Calculated properties

At the PBE0-D3(BJ)/SMD//B3LYP-D4 level, Si–O bond cleavage in Si(OH)2F-OSi(OH)3 (a cluster model of SiO2) by OH⁻ in aqueous solution (1 further explicit water, etchant at 1 mol/L, an alternative to the lowest path found, associative path) (remark: this method missed its lab check; with so few waters the separated reactants lie too high, so the etchant seems too reactive) shows a Gibbs energy of activation at 25 °C taken as the largest increase from the reactants or any preceding minimum of 48.4 kJ/mol.

According to ωB97M-V/C-PCM//B3LYP-D4, hydrolytic cleavage of the germanium–silicon bond of the SiGe model compound GeF3-SiH3 by H2O in an aqueous medium (3 further explicit waters, in pure water, an alternative to the lowest path found, associative path) (remark: this method missed its lab check; ωB97M-V's barriers for Ge and SiGe are far above those from measured etch rates) has a Gibbs energy of activation at 25 °C taken as the largest increase from the reactants or any preceding minimum of 201.2 kJ/mol.

At the LC-ωPBE-D3(BJ)/SMD//B3LYP-D4 level, the attack of aqueous F⁻, accompanied by NH4⁺, that breaks the Si–Si bond of the Si cluster model Si(OH)3-SiH3 (3 further explicit waters, etchant at 1 mol/L, its parts already together, an alternative to the lowest path found, associative path) (remark: this method missed its lab check) shows a Gibbs energy of activation at 25 °C taken as the largest increase from the reactants or any preceding minimum of 79.8 kJ/mol.

According to PBE0-D3(BJ)/SMD//B3LYP-D4, the splitting of Zn(OH)(H2O)2-OIn(OH)2(H2O) at the Zn-O linkage by aqueous H3PO4 etchant (cluster model for IGZO, ITO and other In, Ga, Zn or Sn oxides) (3 further explicit waters, etchant at 1 mol/L, a path on which the metal first binds the new group) (remark: this method missed its lab check; the metal has fewer neighbors than in many solids, so may react far more easily than its film; the metal may hold too few waters; ωB97M-V's barriers on metals are below measured ones; forms with a further bridge, which can be much lower, were left out) has a Gibbs energy of activation at 25 °C taken as the largest increase from the reactants or any preceding minimum of 23.8 kJ/mol and a base-10 logarithm of the per-bond Eyring rate in s⁻¹ at 25 °C and an etchant concentration of 1 mol L⁻¹ of 8.6.

At the ωB97M-V/C-PCM//B3LYP-D4 level, the Ge-Si hydrolysis step in acidic wet etching of SiGe (modeled by the GeH2(SiH3)-SiH3 cluster) with aqueous H3O⁺ (3 further explicit waters, etchant at 1 mol/L, direct path with no adduct) (remark: this method missed its lab check; ωB97M-V's barriers for Ge and SiGe are far above those from measured etch rates) shows a Gibbs energy of activation at 25 °C taken as the largest increase from the reactants or any preceding minimum of 207.7 kJ/mol and a base-10 logarithm of the per-bond Eyring rate in s⁻¹ at 25 °C and an etchant concentration of 1 mol L⁻¹ of -23.6.

At the ωB97M-V/SMD//B3LYP-D4 level, the aqueous cleavage of the Si-N bond of Si(NHSiH3)2F-NHSiH3 (a cluster model of silicon nitride) by H3PO4 (3 further explicit waters, etchant at 1 mol/L, an alternative to the lowest path found, associative path) (remark: this method missed its lab check; ωB97M-V's Si-N barriers are far below those from measured etch rates) shows a Gibbs energy of activation at 25 °C taken as the largest increase from the reactants or any preceding minimum of 50.7 kJ/mol.

According to PBE0-D3(BJ)/SMD//B3LYP-D4, the aqueous cleavage of the Si-N bond of SiCl(OH)2-NHSiH3 (a cluster model of nitride with leftover Cl) by OH⁻ (3 further explicit waters, etchant at 1 mol/L, associative path) (remark: this method missed its lab check; a lower path may exist; ωB97M-V's Si-N barriers are far below those from measured etch rates) has a Gibbs energy of activation at 25 °C taken as the largest increase from the reactants or any preceding minimum of 66.9 kJ/mol and a base-10 logarithm of the per-bond Eyring rate in s⁻¹ at 25 °C and an etchant concentration of 1 mol L⁻¹ of 1.1.

According to ωB97M-V/C-PCM//B3LYP-D4, ethylenediamine-promoted Si–O bond hydrolysis of the SiO2 cluster model Si(OH)2F-OSi(OH)3 in water (3 further explicit waters, etchant at 1 mol/L, an alternative to the lowest path found, associative path) (remark: this method missed its lab check) has a Gibbs energy of activation at 25 °C taken as the largest increase from the reactants or any preceding minimum of 31.1 kJ/mol.

According to LC-ωPBE-D3(BJ)/SMD//B3LYP-D4, the aqueous cleavage of the In-Sb bond of InCl2(H2O)-SbH2 (a cluster model of InSb) by OH⁻ (3 further explicit waters, etchant at 1 mol/L, an alternative to the lowest path found, hydrolysis) (remark: this method missed its lab check; the metal has fewer neighbors than in many solids, so may react far more easily than its film; the metal may hold too few waters; ωB97M-V's barriers on metals are below measured ones) has a Gibbs energy of activation at 25 °C taken as the largest increase from the reactants or any preceding minimum of 135.8 kJ/mol.

At the ωB97M-V/SMD//B3LYP-D4 level, the aqueous cleavage of the Si-C bond of Si(OH)3-CH2SiH3 (a cluster model of SiC or SiCO) by water (helped by ethylenediamine) (3 further explicit waters, etchant at 1 mol/L, an alternative to the lowest path found, associative path) (remark: this method missed its lab check) shows a Gibbs energy of activation at 25 °C taken as the largest increase from the reactants or any preceding minimum of 135.1 kJ/mol.

At the PBE0-D3(BJ)/SMD//B3LYP-D4 level, the aqueous cleavage of the Si-N bond of Si(OH)3-N(CH3)2 (a cluster model of SiCN) by HF (3 further explicit waters, etchant at 1 mol/L, associative path) (remark: this method missed its lab check; ωB97M-V's Si-N barriers are far below those from measured etch rates) shows a Gibbs energy of activation at 25 °C taken as the largest increase from the reactants or any preceding minimum of 20.0 kJ/mol and a base-10 logarithm of the per-bond Eyring rate in s⁻¹ at 25 °C and an etchant concentration of 1 mol L⁻¹ of 9.3.

At the LC-ωPBE-D3(BJ)/SMD//B3LYP-D4 level, the aqueous cleavage of the Si-O bond of Si(OSiH3)(OH)2-OSiH3 (a cluster model of SiO2) by HF (3 further explicit waters, etchant at 1 mol/L, associative path) (remark: this method missed its lab check) shows a Gibbs energy of activation at 25 °C taken as the largest increase from the reactants or any preceding minimum of 57.2 kJ/mol and a base-10 logarithm of the per-bond Eyring rate in s⁻¹ at 25 °C and an etchant concentration of 1 mol L⁻¹ of 2.8.